| Crystal | Symmetry | Functional | Phonon energy below which half of the resistivity at 77 K lies [meV] |
|---|---|---|---|
| Ni3Ge2 | Pmma, no. 51 | r²SCAN | 10 |